Computed values

r²SCAN run on rhombohedral Co3Os4 (R-3m), (0001) facet finished: surface energy = 2.25 J/m²
r2SCAN+rVV10 run on chalcopyrite CdSnSb2, (111) facet finished: surface energy = 0.62 J/m²
r²SCAN run on orthorhombic Rh6CuGa5 (Cmmm), (100) facet finished: surface energy = 1.74 J/m²
r²SCAN run on monoclinic Hf3TiV8 (Cm), (010) facet finished: surface energy = 2.08 J/m²